Computed values

Calculations on Sn₄USe₇ (No. 8) with r²SCAN+rVV10 yield a uranium 6d occupation number per atom of 2.5, a uranium 5f occupation number per atom of 2.9, a mean energy of the filled uranium 5f states measured from the Fermi level of -1.15 eV, a tin 5s occupation number per atom of 1.7, a mean energy of the filled tin 5s states measured from the Fermi level of -6.28 eV and a tin 5p occupation number per atom of 1.8.
Calculations on Sr2IrTaO6 (C2/m) with DFT (r2SCAN) yield an iridium 5d occupation number per atom of 7.0, an occupied Ir 5d band centre relative to the VBM of -2.83 eV, a tantalum 5d occupation number per atom of 2.5, an occupied Ta 5d band centre relative to the VBM of -5.76 eV, an oxygen 2p occupation number per atom of 5.1 and an occupied O 2p band centre relative to the VBM of -4.57 eV.
With r²SCAN+rVV10, we obtain for CuAsBr (R-3m) a copper 3d occupation number per atom of 9.8, a mean energy of the filled copper 3d states measured from the Fermi level of -2.09 eV, an arsenic 4s occupation number per atom of 1.7, a mean energy of the filled arsenic 4s states measured from the Fermi level of -11.87 eV, an arsenic 4p occupation number per atom of 3.3 and a bromine 4p occupation number per atom of 5.5.
With DFT (r2SCAN), we obtain for PdHgBi₂O₆ (No. 146) a bismuth 6s occupation number per atom of 1.8, an occupied Bi 6s band centre relative to the VBM of -8.76 eV, a bismuth 6p occupation number per atom of 1.4, an occupied Bi 6p band centre relative to the VBM of -3.84 eV, a mercury 5d occupation number per atom of 9.8 and an occupied Hg 5d band centre relative to the VBM of -5.89 eV.
Calculations on TiZrS₄ (No. 164) with r²SCAN+rVV10 yield a zirconium 4d occupation number per atom of 2.7, a titanium 3d occupation number per atom of 2.5, a sulfur 3p occupation number per atom of 4.6 and an occupied S 3p band centre relative to the VBM of -2.68 eV.
Calculations on Co₂La₅Sb (No. 140) with DFT (r2SCAN) yield an antimony 5s occupation number per atom of 1.5, a mean energy of the filled antimony 5s states measured from the Fermi level of -9.40 eV, an antimony 5p occupation number per atom of 3.7 and a mean energy of the filled antimony 5p states measured from the Fermi level of -2.70 eV.
With DFT (r2SCAN), we obtain for ZnAg₄Ba₅ (No. 123) a barium 5p occupation number per atom of 6.0, a mean energy of the filled barium 5p states measured from the Fermi level of -14.34 eV, a silver 4d occupation number per atom of 9.9, a mean energy of the filled silver 4d states measured from the Fermi level of -4.88 eV, a zinc 3d occupation number per atom of 10 and a mean energy of the filled zinc 3d states measured from the Fermi level of -7.18 eV.
Calculations on Na₂In₂(HPO₄)₄·H₂O (No. 2) with DFT (r2SCAN) yield a phosphorus 3p occupation number per atom of 1.1, an occupied P 3p band centre relative to the VBM of -4.96 eV, an oxygen 2p occupation number per atom of 5.0 and an occupied O 2p band centre relative to the VBM of -2.74 eV.
Calculations on AuPt₂ (No. 164) with DFT (r2SCAN) yield a platinum 5d occupation number per atom of 9.0, a mean energy of the filled platinum 5d states measured from the Fermi level of -3.02 eV, a gold 5d occupation number per atom of 9.7 and a mean energy of the filled gold 5d states measured from the Fermi level of -4.29 eV.
Calculations on In₄Te₃ (tetraindium tritelluride) (No. 58) with r²SCAN+rVV10 yield an indium 5s occupation number per atom of 1.3, an occupied In 5s band centre relative to the VBM of -4.96 eV, an indium 5p occupation number per atom of 1.6, a tellurium 5s occupation number per atom of 1.7, an occupied Te 5s band centre relative to the VBM of -11.32 eV and a tellurium 5p occupation number per atom of 4.3.
Calculations on Nb2Mn4Zn3C3 (C2/c) with DFT (r2SCAN) yield a carbon 2p occupation number per atom of 3.4 and a mean energy of the filled carbon 2p states measured from the Fermi level of -4.76 eV.
With r²SCAN+rVV10, we obtain for C15H11MnN12 (P-1) a manganese 3d occupation number per atom of 5.1, an occupied Mn 3d band centre relative to the VBM of -3.02 eV, a carbon 2p occupation number per atom of 2.6, an occupied C 2p band centre relative to the VBM of -5.89 eV, a nitrogen 2p occupation number per atom of 3.2 and an occupied N 2p band centre relative to the VBM of -5.25 eV.
With DFT (r2SCAN), we obtain for NaGaTe₂O₆ (No. 61) a gallium 4s occupation number per atom of 0.5, an occupied Ga 4s band centre relative to the VBM of -6.38 eV, a gallium 4p occupation number per atom of 0.8, an occupied Ga 4p band centre relative to the VBM of -4.37 eV, a tellurium 5s occupation number per atom of 1.4 and an occupied Te 5s band centre relative to the VBM of -8.11 eV.
Calculations on K4BiIn3O8 (R-3m) with DFT (r2SCAN) yield a potassium 3p occupation number per atom of 5.9, an occupied K 3p band centre relative to the VBM of -13.65 eV, a bismuth 6s occupation number per atom of 1.7, an occupied Bi 6s band centre relative to the VBM of -8.51 eV, a bismuth 6p occupation number per atom of 1.4 and an occupied Bi 6p band centre relative to the VBM of -4.12 eV.
Calculations on GaRh (No. 198) with DFT (r2SCAN) yield a rhodium 4d occupation number per atom of 8.4, a mean energy of the filled rhodium 4d states measured from the Fermi level of -2.61 eV, a gallium 4s occupation number per atom of 1.0, a mean energy of the filled gallium 4s states measured from the Fermi level of -7.19 eV, a gallium 4p occupation number per atom of 2.0 and a mean energy of the filled gallium 4p states measured from the Fermi level of -4.11 eV.
Calculations on RhY₂As (No. 38) with DFT (r2SCAN) yield an yttrium 4d occupation number per atom of 2.0, a mean energy of the filled yttrium 4d states measured from the Fermi level of -2.20 eV, a rhodium 4d occupation number per atom of 8.5, a mean energy of the filled rhodium 4d states measured from the Fermi level of -1.98 eV, an arsenic 4s occupation number per atom of 1.5 and a mean energy of the filled arsenic 4s states measured from the Fermi level of -11.06 eV.